DFT results

When a (1 0 0) slab of rutile CrO2 [#136] (t_film = 6.6 Å) is calculated with rev-vdW-DF2+U (remark: doubtful: it includes the strain energy of another functional's geometry), the surface energy σ is 1.55 J/m2.

We ran PBEsol on a (11-20) slab of hexagonal Pd2AsTe [#187] (t_film = 6.0 Å) and found that its surface energy σ is 0.71 J/m2.

When a (1 0 0) slab of tetragonal Hg3BeS4 [#121] (t_film = 11.2 Å) is calculated with N12 (remark: doubtful: it includes the strain energy of another functional's geometry), the surface energy σ is 0.43 J/m2.

When a (1 0 0) slab of tetragonal TcCoSr2O6 [#87] (t_film = 10.9 Å) is calculated with HSE06 (remark: not the ground state; doubtful: it includes the strain energy of another functional's geometry), the surface energy σ is 0.57 J/m2.

When a (0 0 1) slab of monoclinic Cu4Ni3 [#12] (t_film = 10.4 Å) is calculated with r²SCAN+rVV10 (remark: doubtful: it includes the strain energy of another functional's geometry), the surface energy σ is 2.41 J/m2.

We ran r²SCAN+SOC on a (0001) slab of hexagonal Zn3Ta [#194] (t_film = 6.7 Å) and found that its surface energy σ is 1.95 J/m2.

When a (0 1 0) slab of orthorhombic Ru2Cr [#62] (t_film = 4.0 Å) is calculated with MACE-MPA-0 (machine-learned potential), the surface energy σ is 2.14 J/m2.

When the (110) surface of Mg5Rh4Pt [P4/mmm] (6.6 Å film) is calculated with PBEsol, the surface energy σ is 1.75 J/m2.